First-principles data

crystal	symmetry	case	functional	nuclear quadrupole coupling constant (NQCC) of gallium-69 [MHz]	atomic spin population (Voronoi partitioning) [electrons]
monoclinic gallium oxide	-	Ca$_{Ga}$–N$_{O}$, charge +3, spin 1/2, on the O site with 3 Ga at a mean 1.91 Å and the Ga site with 6 O at a mean 2.00 Å, about C1 symmetry, nucleus: Ga with 4 O at 1.78 to 2.02 Å, 2.76 Å from the atom with the most spin	PBEsol on HSE06 geometries	57.0	0.012
wurtzite GaN	P63mc	Be on Ga's site next to P on N's site, charge 0, spin 1/2, about Cs symmetry, nucleus: Ga with 4 N at 1.94 to 1.95 Å, 4.77 Å from the atom with the most spin, mean of 2 alike	r2SCAN on HSE06 geometries	3.09	0.008